DFT results

formula  symmetry  system  functional  remark  result
La2Ni2In  #127  +2.4% isotropic strain within the (100) plane  LDA  -  density of states within about 0.2 eV of the Fermi level 0.695 states/eV per atom; energy relative to the unstrained cell 6.644 meV/atom; mean in-plane stress, positive in tension 2.034 GPa
Ca2Cu3PdGe2P2  #5  -  LDA  doubtful: it includes the strain energy of another functional's geometry  formation energy -0.63 eV per atom
GeAt2  #186  -  HSE06  -  theoretical band gap 1.80 eV
Mn4SiC2As  #187  -  LDA  not the ground state; doubtful  shear modulus (Hill average) 72.39 GPa; Young's modulus (Hill average) 194.3 GPa; elastic constant C11 278.8 GPa; elastic constant C12 119.3 GPa; elastic constant C13 186.1 GPa; elastic constant C33 370.7 GPa
ordered PbHf0.5Ti0.5O3  #225  -  PBEsol  -  volume 12.9 Å³ per atom
CuZr  Pm-3m  +4.5% uniaxial strain along [111]  MACE-MPA-0 (machine-learned potential)  -  energy relative to the unstrained cell 13.30 meV/atom; uniaxial stress, positive in tension 5.199 GPa
GdNi2P2  #139  uniaxial strain ε = -0.8% along [100]  MACE-MPA-0 (machine-learned potential)  -  volume 14.3 Å³ per atom
Mg4RuCu3  #123  -  r2SCAN-L  -  formation energy -0.06 eV per atom